First-principles data

## 2H-SiC in P6_3mc
revPBE results
calculated E_g (direct): 3.947 eV
measured: SiC (3C, F-43m): smallest direct gap = 6.0 eV (298 K)

## HgTi2C2 in P4mm
DFT (PBE) results
mean atomic volume: 17.3 Å³/atom

## VTi3O8 in C222
DFT (PBE) results
theoretical density: 3.884 g/cm^3
mean nearest-neighbour distance: 1.932 Å
lattice parameter along the a axis: 5.360 Å
lattice parameter b: 9.598 Å
lattice constant c: 5.361 Å
average V-site bond length (6 nearest neighbors): 1.930 Å

## Sc4YN5 in I4/mmm
AM05 results
density of states N(E) averaged over approximately E_F ± 0.2 eV: 0.030 states/eV per atom

## Nb2O5 in P2/m, -3% uniaxial strain along [010]
DFT (PBE) results
remark: doubtful
electron effective mass: 0.94 m_0
measured: unstrained Nb2O5 (phase not stated): electron mass = 3 m_e (density-of-states)

## TaWGe2Si2 in P4mm
DFT (PBE) results
remark: doubtful: it includes the strain energy of another functional's geometry
formation energy per atom: -0.16 eV/atom

## Ni3CoGeSi3 in Pm, on the lattice of PdNi3GeSi3
DFT (PBE) results
calculated bandgap: 0.00 eV

## Co2Ag2AlAs in P3m1
DFT (PBE) results
mean atomic volume: 15.4 Å³/atom